Calculated properties

formula	case	method	remark	result
gaseous RuBrCl3	-	ωB97M-V//ωB97X-D3(BJ)	a ground state's spin is unsure	energy of the triplet relative to the singlet 29.0 kJ/mol; energy of the quintet relative to the singlet 26.2 kJ/mol
a-Y₂O₃/a-SiO₂ interface with a nearby oxygen vacancy	5.6 Å into the amorphous SiO2 from interface 1, at a site bonded to 2 Si	HSE06	one site in one model	net spin moment (charge state +1) 1 μB; shortest distance across the vacancy, Si-Si (charge state +1) 3.76 Å; largest Hirshfeld spin of one atom, on Si (charge state +1) 0.67 μB
Ge dangling bond backed by two Si and one Ge near the interface of SiO₂ on relaxed Si₀.₅Ge₀.₅(001)	0.5 Å into the Si0.5Ge0.5 from interface 2, total charge 0, reaction: Ge• + HCl → Ge-Cl + H	r2SCAN + harmonic transition-state theory	one path at one site in one model; a route with other bond changes is lower; the released atom ends up bonded, not free; only H's modes are counted; no tunnelling; not checked against measurements	kinetic isotope effect on the forward rate, hydrogen over deuterium (at 125 °C) 2.9; kinetic isotope effect on the forward rate, hydrogen over deuterium (at 400 °C) 1.9; kinetic isotope effect on the reverse rate, hydrogen over deuterium (at 125 °C) 3.4; kinetic isotope effect on the reverse rate, hydrogen over deuterium (at 400 °C) 2.1
a single Pt adatom on Mo(100)	-	transition-state theory on RPBE with PBEsol's prefactor	the same calculation in r2SCAN+rVV10 missed its lab check on barriers	rate per path of hopping in the second easiest direction (25 °C) 1.1 s⁻¹; rate per path of hopping in the second easiest direction (100 °C) 330 s⁻¹; rate per path of hopping in the second easiest direction (250 °C) 210000 s⁻¹; rate per path of hopping in the second easiest direction (400 °C) 7.7e+06 s⁻¹